- Ti$_{4}$Ir$_{3}$ intermetallic in I4/mmm, start: r²SCAN: G0W0 from r²SCAN τ$_{e}$ at 2 eV (G₀W₀) 2.9 fs, G0W0 electron inelastic scattering length at 2 eV 0.9 nm, G0W0 hole lifetime at 2 eV 7.7 fs, G0W0 hole inelastic mean free path at 2 eV 3.3 nm, G0W0 electron inelastic scattering length at 5 eV 0.7 nm
- lanthanum nickel oxide (LaNiO$_{2}$) in P4/mmm: r²SCAN light transmittance τ$_{v}$ of a layer of thickness 10 nm under daylight illumination 66 %, plasmonic FOM (−Re ε/Im ε) at 633 nm 0.00, spectral reflectance at 633 nm 23 %, reflectance contrast between polarisations at 633 nm 2 points, mean interband contribution to Im ε between 800 and 2500 nm 4.7, mean absorption cross section per unit volume of a small sphere in water at wavelengths from 700 to 1350 nm 5.7 μm² per μm³
- PbCdSiS4 in Ama2: HSE theoretical lowest direct bandgap 3.35 eV
- CrSO$_{4}$F in C2/c: HSE06 with independent particles Abbe value based on the HSE06 electronic structure 44.8, electronic contribution to the relative permittivity from HSE06 bands at the independent-particle level 2.84, optical absorption coefficient at 193 nm (HSE06 bands) 22.90 per μm
- Zr$_{2}$CN in Fd$\bar{3}$m: GGA-PBEsol incompressibility 253 GPa
- ZnGe$_{7}$As$_{2}$ in I$\bar{4}$m2: r²SCAN magnetic moment 0.00 μ_B/atom
- KSnSb in P63mc: HSE theoretical lowest direct bandgap 0.79 eV, density 4.20 g cm⁻³, energy above the convex hull of competing phases -37 meV per atom
- ordered GeTe$_{0.75}$S$_{0.25}$ in R3m: r²SCAN+rVV10 cell volume per atom 26.0 A^3/atom
- Cu$_{4}$Zn$_{3}$Ga intermetallic in Im$\bar{3}$m: r²SCAN density 8.59 g cm⁻³, energy above the convex hull of competing phases 19 meV per atom, cohesive energy of the solid 2.96 eV atom⁻¹, N(E$_{F}$) 0.22 per eV per atom
- HfOS in P4/nmm: r²SCAN+rVV10 ΔH$_{f}$ -2.82 eV atom⁻¹
- Nb$_{5}$Ti$_{3}$Al$_{3}$Li$_{4}$O$_{25}$ in Cm: r²SCAN (remark: without LO-TO splitting) top zone-centre optical mode 1014 cm^-1
- ScCoSn in P-62m: r²SCAN density 7.04 g cm⁻³, energy above the convex hull of competing phases 41 meV per atom, cohesive energy of the solid 4.44 eV atom⁻¹, N(E$_{F}$) 0.40 per eV per atom